{"formula": "Mg3Pt4Zn", "sg": "P4/mmm", "xc": "r2SCAN, from the Fermi surface", "⟨ħω_p⟩ [eV]": 6.64}
{"formula": "Rh3TiTe6", "sg": "P-31c", "xc": "r2SCAN, from the Fermi surface", "⟨ħω_p⟩ [eV]": 1.88}
{"formula": "NbSiSe", "sg": "P4/nmm", "xc": "r2SCAN+rVV10, from the Fermi surface", "⟨ħω_p⟩ [eV]": 3.81}
{"formula": "Y2Rh3PtSi4", "sg": "Ibam", "xc": "r2SCAN, from the Fermi surface", "⟨ħω_p⟩ [eV]": 3.45}
{"formula": "YNiSi", "sg": "Pnma", "xc": "r2SCAN, from the Fermi surface", "⟨ħω_p⟩ [eV]": 3.42}
{"formula": "Co2AlSi2", "sg": "P3m1", "xc": "r2SCAN, from the Fermi surface", "⟨ħω_p⟩ [eV]": 4.58}
{"formula": "LaIr2Ge2", "sg": "I4/mmm", "xc": "r2SCAN, from the Fermi surface", "⟨ħω_p⟩ [eV]": 4.11}
{"formula": "CaFe2AsN", "sg": "Cmcm", "xc": "PBEsol, from the Fermi surface", "⟨ħω_p⟩ [eV]": 3.02}
{"formula": "SnBi2", "sg": "R3m", "xc": "r2SCAN, from the Fermi surface", "⟨ħω_p⟩ [eV]": 1.07}
{"formula": "Ta6C3S", "sg": "R-3m", "xc": "r2SCAN+rVV10, from the Fermi surface", "⟨ħω_p⟩ [eV]": 2.23}
{"formula": "Zr3Nb2GaAl3", "sg": "P6_3/mcm", "xc": "r2SCAN, from the Fermi surface", "⟨ħω_p⟩ [eV]": 2.57}
{"formula": "ThCoB4", "sg": "P4/mmm", "xc": "r2SCAN, from the Fermi surface", "⟨ħω_p⟩ [eV]": 4.04}
{"formula": "ScWRe", "sg": "Imma", "xc": "r2SCAN, from the Fermi surface", "⟨ħω_p⟩ [eV]": 5.05}
{"formula": "Ba4Cu2S3", "sg": "P-3m1", "xc": "r2SCAN, from the Fermi surface", "⟨ħω_p⟩ [eV]": 0.93}
{"formula": "Y3Pt4Si4", "sg": "Immm", "xc": "r2SCAN, from the Fermi surface", "⟨ħω_p⟩ [eV]": 3.71}